Simulation summary

amorphous In-Ga-Zn oxide (In:Ga:Zn = 4:1:1), In atom (with a share of the trapped electrons; neighbours O at 2.12, 2.19, 2.24 and 2.30 Å; nearest metal Zn at 2.99 Å; 5.56 Å from the defect) at interstitial H (charge -1; as a hydroxyl; nearest metals In at 2.4 Å, Ga at 2.5 Å, In at 2.5 Å, In at 2.6 Å and Zn at 2.7 Å); r²SCAN (remark: such values missed their lab check, which had only other elements; a learned potential made the glass; it may ionize in a larger cell; metals trap two of the electrons, and in HSE06 such forms are almost never as stable as charge +1; includes a lasting rearrangement of the glass); quadrupole coupling C_Q of ¹¹⁵In: 278 MHz; field-gradient asymmetry η: 0.35
diamond-cubic Ge [Fd-3m], Co on Ge's site, neutral, 1 unpaired electron; r²SCAN; on-site force constant of Co (softest direction): 11.4 eV/Å²; on-site force constant of Co (intermediate direction): 11.4 eV/Å²; on-site force constant of Co (stiffest direction): 12.8 eV/Å²
first intermediate in the aqueous cleavage of the Si-H bond of SiH2(CH3)-H (a cluster model of hydrogen-rich SiC or SiCO) by OH⁻, 3 further explicit waters, etchant at 1 mol/L, associative path; at this point: adduct; ωB97M-V/SMD//B3LYP-D4; Si-H Wiberg bond order (bond to the leaving group): 0.90; intrinsic atomic orbital charge on the central Si: 0.86 e; intrinsic atomic orbital charge on the leaving H: -0.21 e; Si-O Wiberg bond order (new bond): 0.33
the reaction CHCCHCHCHO* → CHCCHCHCO* + H* on Pt(111); RPBE//rev-vdW-DF2 (remark: not checked against measurements); reaction energy (each species adsorbed separately): -0.81 eV
an α-In2Se3-type monolayer of In2S2Se (S-In-Se-In-S from the bottom), relaxed from a polar start, fourfold metal below and sixfold above; HSE06 on r2SCAN+rVV10 geometries (remark: not checked against measurements; another form is lower than the polar one); valence band maximum relative to the vacuum above (at 0.25 of the way from Γ to M): -7.275 eV; conduction band minimum relative to the vacuum above (at Γ): -5.694 eV
NiCl2* → NiCl* + Cl* on H-precovered, Si-terminated NiSi2(111) (7.8 H/nm²), 1.15 nm² cell; harmonic transition-state theory on RPBE//rev-vdW-DF2 (remark: an adsorbed state may be short-lived; the layer rearranges into a higher form than its reference, and a lower one may exist); log10 of the backward rate constant in s⁻¹ (300 °C, per site at unit coverages): 5.5
baddeleyite (ZrO2), Zr-site Ti, charge -1, spin 1/2, about C1 symmetry, nucleus: O with 3 Zr at 2.13 to 2.23 Å and 1 Ti at 2.18 Å, 2.18 Å from the atom with the most spin; r2SCAN on HSE06 geometries (remark: the sign means little, as η is near 1); quadrupole coupling eQVzz/h of ¹⁷O: -0.77 MHz
a 5-atom Mg cluster on Mo(110), lowest flat-lying form; r2SCAN+rVV10; shortest Mg-Mg distance within the cluster: 3.10 Å; shortest distance to a surface Mo atom: 2.76 Å; net Bader charge on the cluster: 5.44 e; net Hirshfeld spin moment on the cluster: 0.0 μB; adhesion energy against the free cluster frozen in this shape (positive if bound): 10.76 eV
adsorbate-free α-Al2O3(0001), reaction Al* + 3 HCl(g) + 2 THF(g) → Al vacancy holding 3 H + AlCl3(THF)2(g) at a top Al atom (originally bonded to 3 O), 1.37 nm² cell; RPBE//r2SCAN+rVV10 (remark: not checked against measurements); overall reaction energy per atom removed: -2.33 eV
S solute at the hcp Ru Σ7 (0001) twist grain boundary, substituting on the most open Ru site, one solute atom per 1.33 nm²; r²SCAN (remark: this method missed its lab check); segregation energy from a substitutional site in bulk Ru (negative if bound): -1.49 eV
aminated monoclinic HfO2(001) with 3.8 bridging NH2 and 3.8 bridging OH per nm², band of the wag of NH2 bonded to two Hf (mixed with the twist of NH2 bonded to two Hf; 2 modes per cell) at the reacting site before the step N-H* + MoO2Cl2 → N-MoO2Cl* + HCl, 1.1 nm² cell; r2SCAN+rVV10 (remark: such values missed their lab check in r2SCAN+rVV10); harmonic wavenumber (intensity-weighted mean): 728 cm-1; harmonic wavenumber with D in place of H: 563 cm-1
Si–N bond cleavage in the silicon nitride cluster model Si(NH2)3-NHSiH3 by HF with H3PO4 in aqueous solution, 3 further explicit waters, etchant at 1 mol/L, its parts already together, associative path; LC-ωPBE-D3(BJ)/SMD//B3LYP-D4 (remark: this method missed its lab check; the change with temperature is unreliable; probably overstates the barrier, as another protonated group would leave first; a deeper minimum may come first, from which it would be higher; ωB97M-V's Si-N barriers are far below those from measured etch rates); log10 of the Eyring rate per bond in s⁻¹ (80 °C, 1 mol/L of preassociated etchant): 5.5; log10 of the Eyring rate per bond in s⁻¹ (160 °C, 1 mol/L of preassociated etchant): 6.8
reaction Ru(acac)2(CO)2* → Ru(acac)(CO)2* + acac* on Al-terminated RuAl(100) precovered with 22.3 Ru per nm², 1.61 nm² cell, acac: acetylacetonate; r2SCAN+rVV10//rev-vdW-DF2 (remark: the same calculation in rev-vdW-DF2 missed its lab check on clean surfaces' barriers; the program warned about an electronic state; the search may have missed a lower arrangement of the layer; the clean surface was searched harder than the layer; DFT didn't follow the whole path; it binds differently on the clean surface); energy of the transition state less that on the clean surface, both relative to the gas: -1.59 eV
AlN:Ca,Hf (8.33 and 8.33 cat%, respectively), layered hexagonal structure with the layers fixed flat, clamped to the wurtzite phase's (0001) plane at -2% biaxial strain, one quasi-random Al40Ca4Hf4N48 cell; r2SCAN+rVV10 (remark: not checked against measurements); energy relative to the wurtzite film: 513.7 meV per formula unit
cubic Y2O3 [#206], Y-site Sb, charge -3, spin 1/2, on the Y site with 6 O at a mean 2.28 Å, about C2 symmetry, nucleus: Y with 6 O at 2.15 to 2.36 Å, 3.67 Å from the atom with the most spin, mean of 2 alike; PBEsol on HSE06 geometries (remark: this charge is never the stable one; the isotropic part lacks core polarization); isotropic ⁸⁹Y hyperfine coupling a: -3.15 MHz; axial ⁸⁹Y hyperfine coupling b (A∥ = a + 2b): -0.96 MHz
pristine InAs (110) facet, F atom (in F5W; bonded to W; F-W 1.89 Å) of the adsorbed product of the step WF6 → WF5* + F*, coverage 0.64 per nm²; HSE06 ΔSCF on r2SCAN+rVV10 geometries (remark: its lab check passed, but had no case like this; the product may have lower forms; less sure, as electrons probably drifted into a level that the hole pulls down); core-level F 1s binding energy (from the vacuum level of the adsorbate-free surface, calibrated to one measured line): 689.09 eV